DFT results

When the initial uptake of Mo(CO)6 after the inhibitor benzotriazole (100 Pa; a layer with a one-molecule gap in each cell wherever it stays) on bare Mo(110) versus amorphous SiO2 with 4.1 OH per nm² (precursor at 10 Pa) is calculated with transition-state theory on r2SCAN+rVV10 (no better than guessing on published processes) (remark: this method missed its lab check on sticking probabilities; first steps on ideal surfaces, not a film's selectivity; one patch of a glass that a learned potential made; the slab has a lower form; this approach missed its lab check on selectivity; uptake on Mo(110) may be too high; uptake on SiO2 may be too low), the log10 of the uptake rate on Mo(110) over that on SiO2 (150 °C) is 9.9, the log10 of the uptake rate on Mo(110) over that on SiO2 (250 °C) is 11.4 and the log10 of the uptake rate on Mo(110) over that on SiO2 (350 °C) is 10.1.